Calculated properties

1. rhombohedral Ti3Bi2 in No. 166: LDA density of states within about 0.2 eV of the Fermi level 0.656 states/eV per atom
2. W2AlC in P63/mmc: optB88-vdW density of states within about 0.2 eV of the Fermi level 0.666 states/eV per atom
3. tetragonal Ta3Cu2 in No. 139: HSE12s density of states within about 0.2 eV of the Fermi level 0.454 states/eV per atom
4. Ti4Ru3Ag in Pmmm, on the lattice of Ti4Ru3Cu: r2SCAN density of states within about 0.2 eV of the Fermi level 0.644 states/eV per atom